Computed values

Task: estimate the G₀W₀@r²SCAN result for InAl2N3 (Cmc2_1).
Answer: least direct gap by G0W0 from r2SCAN 3.96 eV and excess of the least direct gap over the band gap by G0W0 from r2SCAN 0.00 eV

Q: What does G₀W₀@r²SCAN give for NaSi (C2/c) (start: r²SCAN)?
A: The least direct gap by G0W0 from r2SCAN is 2.10 eV and the excess of the least direct gap over the band gap by G0W0 from r2SCAN is 0.12 eV.

Q: What does G₀W₀@r²SCAN give for In2O3 (Ima2)?
A: The least direct gap by G0W0 from r2SCAN is 2.07 eV and the excess of the least direct gap over the band gap by G0W0 from r2SCAN is 0.08 eV.
In the lab, In2O3 (cubic, Ia-3) shows a band gap of 2.8 eV.

Q: What does G₀W₀@r²SCAN give for pyrochlore Sm2Zr2O7 (remark: 4f levels left out)?
A: The least direct gap by G0W0 from r2SCAN is 5.47 eV and the excess of the least direct gap over the band gap by G0W0 from r2SCAN is 0.05 eV.

Q: What does G₀W₀@r²SCAN give for Sr3MoN4 (Pbca)?
A: The least direct gap by G0W0 from r2SCAN is 3.61 eV and the excess of the least direct gap over the band gap by G0W0 from r2SCAN is 0.00 eV.

Q: What does G₀W₀@r²SCAN give for Ca4ZnO5 (C2/m)?
A: The least direct gap by G0W0 from r2SCAN is 5.66 eV and the excess of the least direct gap over the band gap by G0W0 from r2SCAN is 0.11 eV.

Task: estimate the G₀W₀@r²SCAN result for Sr5Ta4O15 (P-3m1).
Answer: least direct gap by G0W0 from r2SCAN 5.29 eV and excess of the least direct gap over the band gap by G0W0 from r2SCAN 0.05 eV
Experimentally, it has a band gap of 4.75 eV (hexagonal, powder).

Task: estimate the G₀W₀@r²SCAN result for Cu2ZnSiS4 (Pc).
Answer: least direct gap by G0W0 from r2SCAN 2.62 eV and excess of the least direct gap over the band gap by G0W0 from r2SCAN 0.00 eV
Experimentally, Cu2ZnSiS4 (wurtz-stannite, Pmn21) has a smallest direct gap of 3.32 eV (300 K).